Simulation summary

We ran DFT-PBEsol on diffusion of H along the (10-11)[1-210] symmetric tilt GB in hcp Ru (remark: the same calculation in r2SCAN missed its lab check) and found that its segregation energy from its most stable site in bulk Ru (negative if bound) is -0.07 eV.
When polar o-HfO2 with 9.38% of the cations replaced by Be and 4.69% of the O sites left vacant as compensation (stress-free, one Hf29Be3O61 SQS, monodomain, 1 = long axis, 3 = polarization direction with fluorite as the nonpolar reference) is calculated with DFT (LDA) (remark: not checked against measurements; the polar phase is strongly distorted; a more distorted form of the stress-free polar phase is lower), the piezoelectric constant e33 is -0.73 C/m², the piezoelectric constant e31 is -0.21 C/m², the piezoelectric constant e32 is -0.70 C/m², the piezoelectric constant e15 is 0.12 C/m² and the piezoelectric constant e24 is 0.67 C/m².
When the initial uptake of MoCl5 after the inhibitor HCOOH (100 Pa; a layer with a one-molecule gap in each cell wherever it stays) on adsorbate-free Mo(110) against non-crystalline Si3N4 with 4.3 NH2 and 4.3 NH per square nanometre (precursor partial pressure 10 Pa) is calculated with transition-state theory on r²SCAN+rVV10 (no better than guessing on published processes) (remark: this method missed its lab check on sticking probabilities; first steps on ideal surfaces, not a film's selectivity; one patch of a glass that a learned potential made; the slab has a lower form; this approach missed its lab check on selectivity; uptake on Si3N4 may be too low), the log10 of the uptake rate on Mo(110) over that on Si3N4 (250 °C) is 5.0.
We ran r²SCAN+rVV10 on an S atom (bonded to C, and to Ru and Al of the surface) of intact adsorbed COS on pristine RuAl(110) (coverage 1.00 × 10¹⁴ cm⁻²) (remark: at best metastable, as a reacted form is lower) and found that its bond length S-C is 1.81 Å, its bond length S-Ru (to the surface) is 2.41 Å, its bond length S-Al (to the surface) is 2.45 Å and its height above the adsorbate-free surface's top heavy atom is 2.1 Å.
When wurtzite Al0.75Sc0.25N doped with Si (6.25% of cation sites), charge-compensated by cation vacancies (2.08% of cation sites) ((0001) film, equibiaxial strain +2%, one SQS realization, cell contents Al32Sc12Si3N48) is calculated with DFT-PBEsol (remark: not checked against measurements), the longitudinal sound speed along c at open circuit is 8.50 km/s.
When Ag-alloyed W(110), with a top-layer Ag fraction of 0.25 is calculated with r²SCAN+rVV10 (remark: the added element's arrangement is assumed), the work function is 5.0 eV.
We ran HISS on interstitial Mo in monoclinic HfO2 in P21/c (net spin 1 μB at charge +3 and 2 μB at charge +2, in a metastable form at charge +2) (remark: this method missed its lab check) and found that its transition level above valence band (+3/+2) is 3.68 eV and its transition level below conduction band (+3/+2) is 2.90 eV.
We ran PBEsol ΔSCF on r²SCAN+rVV10 geometries on an I atom (bonded to 2 Ni and Al of the surface; one of 3 alike) of reacted SiI4 (split into Si (on Al and Ni) and 4 × I (on Al and Ni)) on pristine NiAl(110) (coverage 1.08 × 10¹⁴ cm⁻²) (remark: not checked against measurements; other products may be lower) and found that its core-level I 3d5/2 binding-energy shift (relative to I bonded to Si in gaseous SiI4, after adding the adsorbate-free surface's work function) is -1.75 eV.
We ran CCSD(T)//PBE0-D3(BJ) on the gas-phase reaction TiCl(OMe)3 → Ti(OMe)3 + Cl and found that its bond dissociation enthalpy at 298 K is 416.9 kJ/mol.
When Vac_C–Mg_Si in 4H-SiC (h site of C, k site of Si, net magnetization 1 μB in the -1 charge state and 0 μB in the -2 charge state, -1 charge state in a metastable structure) is calculated with DD-r²SCAN (remark: such values missed their lab check), the relaxation energy (charge -1, from the geometry of charge -2) is 0.48 eV, the Huang Rhys factor (charge -1, from the geometry of charge -2) is 9.8, the effective phonon energy (charge -1, along the -1/-2 configuration coordinate) is 44 meV, the relaxation energy (charge -2, from the geometry of charge -1) is 0.41 eV, the Huang Rhys factor (charge -2, from the geometry of charge -1) is 8.2 and the effective phonon energy (charge -2, along the -1/-2 configuration coordinate) is 43 meV.
When the gas-phase dissociation SbH2Ph → SbH2 + Ph is calculated with ωB97M-V//ωB97X-D3(BJ) (remark: not checked against measurements), the bond dissociation energy at 0 K is 2.80 eV.
We ran ωB97M-V//ωB97X-D3(BJ) on the appearance of O⁺ from gaseous TaOI2 under electron impact (co-products: TaI2 + 2 e⁻) (remark: not checked against measurements; a ground state's spin is unsure) and found that its thermochemical threshold energy at 0 K is 21.88 eV.